Simulation summary

Crystal; Space group; Case; Functional; Result
InCuAuCo; F-43m; (110) biaxial strain, ε = -1.2%; DFT-PBE; "electronic DOS in a window of about ±0.2 eV centered on the Fermi energy 0.639 states/eV per atom; average Fermi velocity 4.625 10⁵ m/s; degree of spin polarisation around EF -25.04 %; maximum spin magnetic moment on a single atom 0.547 μ_B"
WTiCAl; R3m; -; optB86b-vdW; "electronic DOS in a window of about ±0.2 eV centered on the Fermi energy 0.607 states/eV per atom; average Fermi velocity 3.245 10⁵ m/s"